First-principles data

| formula | symmetry | system | method | remark | 300 K lattice-scattering resistivity in the basal plane [μΩ·cm] | 300 K lattice-scattering resistivity along c [μΩ·cm] | λ$_e$-ph | mean free path l$_e$ of conduction electrons at 300 K [nm] |
|---|---|---|---|---|---|---|---|---|
| AlCu$_2$Ti | P6$_3$/mmc, No. 194 | - | r²SCAN | - | 32.51 | 27.57 | 0.269 | 6.908 |
| AlTiC$_2$ | P4/mmm, No. 123 | keeping the HfAlC$_2$ lattice | GGA-PBEsol | - | 42.41 | 32.91 | 1.027 | 2.538 |
| GaTa$_4$C$_2$As | P$\bar{6}$m2, No. 187 | keeping the Ta$_4$SnC$_2$As lattice | r²SCAN | - | 17.74 | 81.69 | 0.414 | 7.098 |
| IrRuYSi$_2$ | I$\bar{4}$m2, No. 119 | - | r²SCAN | - | 15.03 | 7.095 | 0.234 | 13.42 |
| BaCu2B2 | I4/mmm | - | r²SCAN | - | 14.00 | 27.82 | 0.402 | 7.945 |
| Hf3NbC2N2 | P-6m2 | on the lattice of Hf3ZrC2N2 | GGA-PBEsol | - | 33.41 | 27.74 | 0.376 | 7.093 |
| HfVCN | P-6m2 | on the lattice of HfNbCN | r²SCAN | doubtful | 75.03 | 102.4 | 0.257 | 6.823 |
| Ga$_5$CoHf | P4/mmm, No. 123 | - | r²SCAN | - | 12.65 | 37.52 | 0.377 | 8.627 |
| Cu$_2$AuMg | I4/mmm, No. 139 | - | r²SCAN | - | 4.416 | 3.804 | 0.236 | 20.76 |
| Ta3RhPt2 | P4/mmm | - | r²SCAN | - | 15.44 | 21.46 | 0.564 | 6.269 |
| GaInTe$_2$ | R$\bar{3}$m, No. 166 | - | r²SCAN | - | 26.85 | 28.23 | 0.765 | 5.081 |
| Zr$_3$BN | R$\bar{3}$, No. 148 | keeping the Zr$_3$CN lattice | r²SCAN | - | 93.14 | 105.4 | 0.741 | 2.078 |
| Cu$_2$La$_2$SbP | P$\bar{6}$m2, No. 187 | - | r²SCAN | - | 93.61 | 250.2 | 0.882 | 1.662 |
| Mo$_2$Ge | I4/mmm, No. 139 | - | r²SCAN | - | 42.60 | 43.04 | 1.152 | 2.379 |
| CoSn2 | I4/mcm | - | GGA-PBEsol | - | 10.81 | 23.21 | 0.244 | 11.59 |
| Al$_6$ZrSc$_2$ | P6/mmm, No. 191 | - | r²SCAN | - | 28.18 | 7.272 | 0.216 | 12.24 |
| Y3SeS2 | P-3m1 | - | r²SCAN | - | 37.86 | 39.96 | 0.784 | 3.544 |
| CuPt$_5$ | P$\bar{6}$2m, No. 189 | - | r²SCAN | - | 36.18 | 60.74 | 0.946 | 2.261 |
| TiHf$_3$C$_4$ | I4/mmm, No. 139 | - | r²SCAN | - | 18.60 | 16.55 | 0.234 | 17.61 |
| HfScN$_2$ | R$\bar{3}$m, No. 166 | - | r²SCAN | - | 10.92 | 10.93 | 0.438 | 9.811 |
| Zr$_6$Si$_2$P | P$\bar{6}$2m, No. 189 | keeping the Zr$_6$Al$_2$P lattice | GGA-PBEsol | - | 74.29 | 16.06 | 0.180 | 10.22 |
| Ta2NbSi2 | P4/mbm | - | r²SCAN | - | 36.22 | 92.43 | 0.731 | 3.203 |
| Ni$_2$LaMgGe$_2$ | P$\bar{3}$m1, No. 164 | - | r²SCAN | doubtful | 47.92 | 102.4 | 1.498 | 2.776 |
| Ta$_2$Hf$_2$CN$_3$ | P3m1, No. 156 | - | r²SCAN | - | 135.0 | 31.37 | 0.825 | 2.979 |
| MoZr$_3$Hf$_2$N$_6$ | P$\bar{6}$2m, No. 189 | - | r²SCAN | - | 87.24 | 29.10 | 0.568 | 3.430 |
| CuNiSr$_2$ | R3m, No. 160 | keeping the Sr$_2$AuCu lattice | r²SCAN | - | 15.49 | 17.83 | 0.204 | 13.13 |
| HfNb2Ti3N6 | P312 | on the lattice of HfNb2Mo3N6 | GGA-PBEsol | - | 19.68 | 52.71 | 0.481 | 4.244 |
| ZnTi$_2$N | P6$_3$/mmc, No. 194 | - | GGA-PBEsol | - | 27.33 | 47.55 | 0.423 | 5.132 |
| CaAgIn5 | P4/mmm | - | r²SCAN | - | 16.60 | 23.76 | 0.693 | 6.955 |
| Sc$_2$Si | P$\bar{6}$2m, No. 189 | - | r²SCAN | doubtful | 116.8 | 125.6 | 0.429 | 1.934 |
| Rh$_4$Ti | I4/m, No. 87 | - | r²SCAN | - | 25.78 | 27.48 | 0.383 | 5.702 |
| Ga$_5$HfSc$_2$ | I4mm, No. 107 | - | r²SCAN | - | 39.15 | 55.70 | 0.393 | 5.143 |